Computed values

Within r2SCAN, tetragonal Mn<sub>2</sub>YbGe<sub>2</sub> (space group I4/mmm, No. 139) is found to have a wavelength (dip in reflectance) of 410 nm and a reflectance (dip in reflectance) of 42 %.
Within r²SCAN+rVV10, trigonal YBa<sub>2</sub>Se<sub>3</sub> (space group P-3m1, No. 164) is found to have a wavelength (dip in reflectance) of 680 nm and a reflectance (dip in reflectance) of 3 %.
tetragonal ZnPtRh<sub>2</sub> (space group I-4m2, No. 119) was studied in r2SCAN, where its wavelength (dip in reflectance) equals 530 nm and its reflectance (dip in reflectance) equals 64 %.
Within r2SCAN, Ru5InSi4 (space group P4/mmm) is found to have a wavelength (dip in reflectance) of 720 nm and a reflectance (dip in reflectance) of 40 %.
Within r2SCAN, tetragonal RhCa<sub>2</sub>SrBa (space group P4/mmm, No. 123) is found to have a wavelength (dip in reflectance) of 450 nm and a reflectance (dip in reflectance) of 43 %.
Within r²SCAN+rVV10, monoclinic RuY<sub>3</sub>Br<sub>3</sub> (space group P2<sub>1</sub>/m, No. 11) is found to have a wavelength (dip in reflectance) of 440 nm and a reflectance (dip in reflectance) of 26 %.
Within r2SCAN, shandite-type Pb<sub>2</sub>Pd<sub>3</sub>Se<sub>2</sub> is found to have a wavelength (dip in reflectance) of 670 nm and a reflectance (dip in reflectance) of 46 %.
hexagonal Zn<sub>15</sub>Ir (space group P-6m2, No. 187) was studied in r2SCAN, where its wavelength (dip in reflectance) equals 550 nm and its reflectance (dip in reflectance) equals 63 %.